First-principles data

Task: estimate the DFT (PBEsol) result for orthorhombic Nb2RbO4 (No. 36).
Answer: ΔHf -2.5 eV atom⁻¹

Task: estimate the PBEsol+DMFT at 600 K with a fixed double counting result for orthorhombic OsMn3 (No. 71) (double counting: fixed, kelvin: 600).
Answer: relative DMFT spectral weight of the magnetic ions at the poorer gap edge (taken as 0 for no gap or a gap set by a wide band) 0.0 %